Calculated properties

Ca2NiB (P-6m2) by r²SCAN => magnetic moment 0.00 μ_B/atom
Er5Tl3 (I4/mcm), (103) facet by r2SCAN+rVV10 => surface formation energy 1.39 J/m²
F6NiTl (R-3) by r2SCAN+rVV10 => atomic volume 12.7 Å³ per atom
C2N4Ti9 (P-3c1), (10-12) facet by GGA-PBEsol => vacuum work function 3.16 eV
GeLi2Zn (F-43m) by r2SCAN+rVV10 => density 4.50 g/cm3, energy relative to competing phases 17 meV per atom, atomisation energy per atom 2.60 eV per atom [experiment: GeLi2Zn (low-temperature β, Li2ZnSi type, P-3m1): density = 3.77 g/cm³ (X-ray density, X-ray diffraction)]
Lu6In5TiO18 (Cm) by r2SCANh => atomic volume 13.3 Å³ per atom
Zr2Zn (I4/mmm), (001) surface by r²SCAN => vacuum work function 4.05 eV
Pd2Si2Y (I4/mmm), (114) facet by r²SCAN => vacuum work function 4.02 eV
Ag3Ca3F18La2Sb (P3) by r²SCAN => G 30 GPa, modulus of elasticity 78 GPa
Ca2CoSi2O7 (P-421m) by r²SCAN => magnetic moment 0.00 μ_B/atom
N8SiTi7 (Fm-3m) by GGA-PBEsol => enthalpy of formation -1.67 eV per atom
GeN2Zr4 (Cmcm) by r²SCAN => magnetic moment 0.00 μ_B/atom
NTiZnZr (P6_3mc) by r²SCAN => density 6.18 g/cm3, energy relative to competing phases 160 meV per atom, atomisation energy per atom 5.21 eV per atom, electronic density of states at the Fermi level N(EF) 0.45 per eV per atom
Ga2NTa3 (P4_132), (310) facet by r2SCAN+rVV10 => surface formation energy 2.42 J/m²
orthorhombic lutetium orthoaluminate by r²SCAN => optical dielectric constant calculated with r2SCAN 3.82
Cr11Si24Te (F222) by r2SCANh => enthalpy of formation 0.12 eV per atom
Fe5Al8 (I-43m) by r²SCAN => density 4.82 g/cm3, energy relative to competing phases 44 meV per atom, atomisation energy per atom 4.22 eV per atom, electronic density of states at the Fermi level N(EF) 0.39 per eV per atom
LaNaO3Pd (P-1) by G0W0 with spin-orbit coupling => calculated Eg 3.39 eV
HgCd2SeS2 (Cmc21) by r2SCAN+rVV10 => calculated Eg 0.81 eV
Ca3PbS4 (Pmmm) by optB86b-vdW => enthalpy of formation -1.87 eV per atom
Tb(SeO3)Cl (Pnma) by r2SCAN+rVV10 => G 21 GPa, modulus of elasticity 55 GPa
AlPoSi (R-3m) by r²SCAN => bulk modulus B 24 GPa
Ga3Pd7 (C2/m) by r²SCAN => atomic volume 14.7 Å³ per atom
Li3Zn2SbO6 (C2/m) by r²SCAN => splitting between the lowest and next conduction bands at the conduction band minimum 3.31 eV, minimum energy spacing between the highest and second-highest valence bands near the band edge 0.03 eV, hole effective mass in the lightest direction 2.01 m0, mh* along the heaviest direction 3.94 m0, splitting between the spin-up and spin-down valence band maxima 0.00 eV, splitting between the top two valence bands at the VBM 0.35 eV
Ge3La5 (P6_3/mcm) by r²SCAN => density 6.17 g/cm3, energy relative to competing phases 39 meV per atom, atomisation energy per atom 4.73 eV per atom, electronic density of states at the Fermi level N(EF) 0.68 per eV per atom
Sc3TiN4 (Cmmm), (201) surface by the study of adsorption in HSE06 (starting from r2SCAN's structures) => E_ads(O) from HSE06 0.331 eV
cesium silicofluoride (Fm-3m) by r2SCAN+rVV10 => bulk modulus B 23 GPa
N3SnTi4 (P6_3/mmc), neutral N vacancy, N-rich by r²SCAN => formation enthalpy 3.16 eV
LaPtSi2 (Cmcm), (001) facet by r²SCAN => vacuum work function 3.82 eV
LaB2O4Cl (P-1) by HSE => calculated Eg 6.69 eV
Fe4MgO16Rh3Zn4 (C2/m) by HSE (remark: the magnetic order is undecided) => magnetic moment 0.04 μ_B/atom
Cu9LaMg2 (P6_3/mmc), (10-10) facet by r²SCAN => surface formation energy 1.28 J/m²